[scalar-relativistic r2SCAN] pair of neutral Kr and Rb atoms in vacuum, lowest electronic state found, classical scattering by the repulsive part of the potential, Kr striking Rb at rest, by laboratory energy (remark: not checked against measurements): nuclear contribution to the stopping cross section at 198 eV = 524 eV Å², nuclear contribution to the stopping cross section at 594 eV = 897 eV Å², nuclear contribution to the stopping cross section at 1980 eV = 1510 eV Å², nuclear contribution to the stopping cross section at 5941 eV = 2380 eV Å²
[optB88-vdW//rev-vdW-DF2] MoO(H₂O)N* → MoON* + H₂O* on the Mo/N-terminated β-Mo₂N(001) surface (remark: this method puts whole depositions too far uphill): reaction energy relative to isolated adsorbed species, without coadsorbate interactions = 0.19 eV
[CCSD(T)//ωB97X-D3(BJ)] the gas-phase dissociative ionization e⁻ + InMe2(O2CH) → InMe2⁺ + O2CH + 2 e⁻ (remark: not checked against measurements): minimum energy thermochemically required for the reaction at 0 K = 10.71 eV
[DFT (PBEsol)] Ti4P3 in I-43d, r2SCAN structure: G/A (ballistic) across (001) = 0.459 ×10¹⁵ S/m², G/A (ballistic) across (110) = 0.448 ×10¹⁵ S/m², G/A (ballistic) across (111) = 0.465 ×10¹⁵ S/m²
[PBE0-D3(BJ)//ωB97X-D3(BJ)] neutral loss of CO on electron ionization of gaseous Ni(CO)₂(PH₃) (products: Ni(CO)(PH₃)⁺ + CO + 2 e⁻) (remark: not checked against measurements; the double hybrid and the other functionals disagree): minimum energy thermochemically required for the reaction at 0 K = 8.16 eV
[RPBE at r2SCAN's lattice] zincblende SiGe, O interstitial defect next to a H interstitial defect, an ordered alloy, charge -1, Cs symmetry, local vibrational mode: the 3rd highest of 8, shared by the defect's O and H: harmonic mode frequency ω (64-site supercell, Brillouin zone sampled at one point) = 853 cm⁻¹
[LAK on r2SCAN geometries] amorphous In-Ga-Zn-O (In:Ga:Zn = 3:2:1), O atom (bonded to 2 In and 1 Zn; 2.58 Å from the defect) at interstitial H (charge +1; as a hydroxyl; nearest metals In at 2.6 Å, Ga at 2.6 Å, In at 2.8 Å, In at 3.1 Å and In at 3.1 Å) (remark: such values missed their lab check; a learned potential made the glass; includes a lasting rearrangement of the glass): ¹⁷O NMR quadrupolar coupling parameter C_Q = 5.20 MHz
[scalar-relativistic MP2] pair of neutral V and Rh atoms in vacuum, lowest electronic state found, head-on collision, by centre-of-mass energy (remark: not checked against measurements): distance of closest approach r0 at E = 30 eV = 1.207 Å, distance of closest approach r0 at E = 100 eV = 1.001 Å, distance of closest approach r0 at E = 300 eV = 0.799 Å, distance of closest approach r0 at E = 3000 eV = 0.4114 Å
[HSE06 on r2SCAN+rVV10 geometries] Pca2₁ ZrO₂ with 6.25% Al on cation sites, compensated by vacancies on 1.56% of O sites, (001) film at -2% biaxial strain, one quasi-random Zr30Al2O63 cell, lowest unconstrained path found for polarization reversal in 32 formula units: theoretical VBM–CBM gap (at the transition state) = 5.26 eV
[r2SCAN meta-GGA] Mn at the Σ5 (310)[001] symmetric tilt grain boundary in fcc Rh, substituting for Rh 2.3 Å from the boundary plane, one solute atom per 0.91 nm² (remark: this method missed its lab check): solute binding energy relative to a substitutional site in bulk Rh, negative if bound = -0.06 eV
[r2SCAN meta-GGA] N at the coincidence interface of Rh(111) with Si-terminated 3C-SiC(111), one solute atom per 0.75 nm², matched at 4:3 surface cells, rotated by 30°, SiC strained by 0.7% and 0.7% (remark: not checked against measurements; an idealized interface, with no sites tried inside the SiC; the conductor would break within itself first): free-surface segregation energy (interstitial, bulk Rh reference, solute on the Rh fracture face, negative = binding) = -2.22 eV
[transition-state theory on HSE06-D3(BJ)//r2SCAN+rVV10] amorphous HfO₂ with 6.7×10¹⁴ OH/cm², reaction O-H* + Ru(PhEt)(Et-chd) → O-Ru(Et-chd)(PhEt·H)* (Ru(PhEt)(Et-chd) = (1-ethyl-1,4-cyclohexadiene)(ethylbenzene)ruthenium), 1.19 nm² cell, gas at 10 Pa (remark: r2SCAN+rVV10 missed its lab check on sticking probabilities; a lower path may exist; crowded by its periodic images; one patch of a glass that a learned potential made; the product can fall back, so it assumes a further step that takes 1 s; with estimated vibrations): base-10 logarithm of the per-site net rate in s⁻¹ at 150 °C, assuming no competing reactions = -15.0, base-10 logarithm of the per-site net rate in s⁻¹ at 250 °C, assuming no competing reactions = -12.7, base-10 logarithm of the per-site net rate in s⁻¹ at 350 °C, assuming no competing reactions = -13.1, base-10 logarithm of the per-site net rate in s⁻¹ at 450 °C, assuming no competing reactions = -13.5
[harmonic transition-state theory on optB88-vdW//rev-vdW-DF2] reaction Ni(cyclo[CCHCHCHCH])* → Ni* + cyclo[CCHCHCHCH]* on Ni-terminated δ-Ni2Si(100) (axes b < a < c) (remark: the same calculation in rev-vdW-DF2 missed its lab check on barriers; the saddle has no imaginary mode on a rigid slab): log10 of the forward rate constant in s⁻¹ at 200 °C = 5.4, log10 of the forward rate constant in s⁻¹ at 300 °C = 6.7, log10 of the forward rate constant in s⁻¹ at 400 °C = 7.5, log10 kb (s⁻¹ per site, unit coverages) at 300 °C = 10.2
[DFT (PBEsol)] Pca2₁ HfO₂ with 6.25% Gd on cation sites, compensated by vacancies on 1.56% of O sites, stress-free, one quasi-random Hf30Gd2O63 cell (remark: not checked against measurements; 4f levels left out): theoretical VBM–CBM gap (counting any defect levels) = 3.40 eV
[DFT (PBEsol)] NbRuB in Pmma, no. 51, r2SCAN structure, axes b < c < a: G/A (ballistic) across (001) = 0.285 ×10¹⁵ S/m², G/A (ballistic) across (100) = 0.370 ×10¹⁵ S/m², G/A (ballistic) across (010) = 0.750 ×10¹⁵ S/m², G/A (ballistic) across (110) = 0.731 ×10¹⁵ S/m², G/A (ballistic) across (101) = 0.327 ×10¹⁵ S/m², G/A (ballistic) across (011) = 0.686 ×10¹⁵ S/m²
[ωB97M-V//ωB97X-D3(BJ)] gaseous AsH2(OEt), name: ethoxyarsine (remark: not checked against measurements): vertical ionization energy = 10.14 eV, AIE = 9.05 eV